DFT results

| compound | system | functional | remark | result |
|---|---|---|---|---|
| isolated system of one neutral zinc atom and one neutral thallium atom | lowest electronic state found, head-on collision, by centre-of-mass energy | scalar-relativistic MP2 | not checked against measurements | minimum internuclear distance at a collision energy of 300 eV 0.916 Å |
| (Li, Al)-codoped w-ZnO with Li on 25% and Al on 25% of cation sites | stress-free, one quasi-random Zn24Li12Al12O48 cell | r2SCAN+rVV10 | not checked against measurements | longitudinal sound velocity v_33^D 6.82 km s⁻¹ |
| clean (10-10) surface of AlN | surface Al atom (bonded to 3 N, and to Cl of the adsorbate; 0.1 Å above the adsorbate-free surface's top heavy atom) beside the adsorbed product of the step MoO2Cl2 → MoO2Cl* + Cl*, coverage 1.08 per nm² | r2SCAN+rVV10 | the product may have lower forms | distance from Al to its nearest bonded N neighbour 1.88 Å; maximum bond distance r_max(Al–N) 1.92 Å; length of the Al-Cl bond to the adsorbed species 2.17 Å |
| face-centred cubic aluminum (111) surface carrying one chlorine adatom per surface cell | 111 Å² surface cell | DFT (r2SCAN) | - | mean Al–Cl bond distance across the interface between added atoms and substrate 2.18 Å |
| OH- and NH-terminated β-Si3N4(0001) (6.0 OH/nm², 6.0 NH/nm²) | (1,3-cyclohexadiene)(p-cymene)ruthenium adsorbed, 1.50 nm² cell, gas at 10 Pa | transition-state theory on ωB97M-V//r2SCAN+rVV10 | not checked against measurements; the slab has a lower form | log10 of the equilibrium site occupancy (fraction of sites) by the intact molecule at 250 °C, neglecting reactions -5.8 |
| adsorbate-free Cu(111) | Cl atom (bonded to 3 Cu of the surface) of the adsorbed product of the step MoCl5 → MoCl4* + Cl*, coverage 1.14 per nm² | r2SCAN on r2SCAN+rVV10 geometries | the product may have lower forms | Cl Bader charge (ground state) -0.52 e; net Bader charge of the core-ionized chlorine atom, core-hole charge included -0.01 e; core-hole-induced increase in the adsorbate's Bader electron count (overestimates CT) 0.60 |
| amorphous HfO2 with 6.7×10¹⁴ OH/cm² | reaction [C2H5O]* + HfI4 → I* + [C2H5O]HfI3 at a full inhibitor layer of ethanol (bound by EtOH + OH* → C2H5O* + H2O; 5.9 per nm²), 1.19 nm² cell, gas at 10 Pa | transition-state theory on r2SCAN+rVV10 | not checked against measurements; from a constrained structure, not a true saddle; one patch of a glass that a learned potential made; the products lie above the transition state; with estimated vibrations | E_a(from adsorbed state, 250 °C) in the Arrhenius rate law 0.26 eV; log10(A / s⁻¹) for the reaction from the adsorbed state at 250 °C 12.0; log10 of the rate constant from the adsorbed state in s⁻¹ at 250 °C 9.5; log10 of the reaction probability per surface collision at 250 °C -2.7 |
| splitting of surface-bound CH3OH into surface-bound CH2OH and H on the molybdenum (110) surface already carrying 2.3 cyclopentadienyl ligands per square nanometer | 1.75 nm² cell | r2SCAN+rVV10//rev-vdW-DF2 | the same calculation in rev-vdW-DF2 missed its lab check on clean surfaces' barriers | activation energy (E_a) relative to the adsorbed reactant state 0.76 eV; reverse reaction barrier with respect to separately adsorbed products 1.41 eV |